Calculations on the (3-1-21) surface of Cr3NiSi4 in R3 with r2SCAN yield a surface energy σ of 1.79 J m-2.
With HSE06, we obtain for hexagonal FeAl3O6 in P-6m2, No. 187 a calculated electronic band gap of 3.12 eV.
With r2SCAN, we obtain for Li6O2(O2) in P21/c an E_f of -1.77 eV atom⁻¹.
Calculations on tetragonal La2S3 in P-4m2, No. 115 with r2SCAN+rVV10 yield an E_f of -2.47 eV atom⁻¹. In the lab, La2S3 (phase not stated) shows a formation enthalpy of -289 kcal/mol (298 K).
Calculations on monoclinic Ag3GaSnO5 in P2_1/c, No. 14 with r2SCAN+rVV10 yield a magnetization M of 0.00 μB/atom.
Calculations on CuTiSbS4 in Pmn21 with r2SCAN+rVV10 yield an atomic volume of 20.0 A^3/atom.
Calculations on rhombohedral Zn2AuInO4 in R-3m, No. 166 with r2SCAN (remark: the crystal is unstable) yield an energy to release solid Zn of 2.86 eV per Zn atom.
With r2SCAN, we obtain for tetragonal Sc7Si3 in P4/mmm, No. 123 an atomic volume of 22.2 A^3/atom.
With HSE06, we obtain for triclinic Sb5O7F9 in P1, No. 1 a calculated electronic band gap of 3.93 eV.
Calculations on B14Se5 in Cmcm with HSE06 yield a calculated electronic band gap of 2.86 eV.
With r2SCAN+rVV10, we obtain for tetragonal MgPd5P4 in I4/mcm, No. 140 an atomic volume of 15.4 A^3/atom.
With r2SCAN, we obtain for cubic Ta3Cu in Pm-3n, No. 223 a magnetization M of 0.14 μB/atom.